First-principles data

## FeCdNa2F7 in Imma, #74
r²SCAN results
total magnetic moment per atom: 0.00 μ_B/atom